| crystal | space group | case | theory | remark | result |
|---|---|---|---|---|---|
| Ag2Au3 | C2/m, no. 12 | at 4 GPa | PBEsol | - | volume per atom 16 Å^3/atom |
| SrClI | P4/nmm, no. 129 | - | PBEsol+SOC | - | theoretical energy band gap 3.5 eV |
| Cu5YAs | P4/mmm, no. 123 | - | MACE-MPA-0 (machine-learned potential) | - | lowest Γ-point phonon frequency excluding acoustic modes (imaginary reported as negative) -27.94 cm⁻¹ |
| AgPt3Ca2 | R-3m, no. 166 | - | PET-OMAD-S (machine-learned potential) | - | bulk modulus B 123 GPa |
| SnCl3Br | Pmn21 | at 1.5 GPa | r2SCAN+D3(BJ) | - | volume per atom 29 Å^3/atom |
| aluminum nitride | F-43m, no. 216 | +1.5% uniaxial strain along [111] | PBEsol | - | strain-induced change in total energy 2.980 meV per atom; uniaxial stress (tension positive) 6.197 GPa |
| RhLiSe2 | R-3m, no. 166 | - | PBEsol | - | harmonic mean of the directional hole effective masses 1.794 mₑ |
| HfNb3CN3 | Pm-3m | - | PBEsol | - | ρ(300 K) 34 μΩ cm |
| Al6InP7 | R3m, no. 160 | - | r2SCAN | - | theoretical min. direct gap 2.476 eV |
| GaAl3Ca4O10 | C2/m, no. 12 | - | PBEsol | - | average electron effective mass 0.39 mₑ |
| KH4WNS4 | I-4, no. 82 | - | optPBE-vdW | - | average electron effective mass 1.03 mₑ |
| B2 NiMn | Pm-3m | +0.8% uniaxial strain along [110] | MEAM (force field) | without LO-TO splitting | highest-frequency Γ mode without LO–TO splitting 325 cm⁻¹ |